Compound, System, Functional, Remark, Initial-state O 1s binding-energy shift (relative to its element's mean in the defect-free film) [eV], Initial-state O 1s binding-energy shift (relative to the same atom without the defect) [eV]
underdense amorphous InGaZnO4 of density 5.24 g/cm³, "O atom (bonded to 1 In, 1 Ga and 2 Zn; 3.52 Å from the defect) at an O vacancy (charge 0; the missing O was bonded to 1 Ga and 2 Zn; nearest metals Ga at 1.6 Å, Zn at 1.7 Å, Zn at 2.1 Å, Zn at 2.9 Å and Ga at 3.0 Å)", r²SCAN, not checked against measurements; a learned potential made the glass; includes a lasting rearrangement of the glass; with the core hole its sign may differ, 0.14, -0.13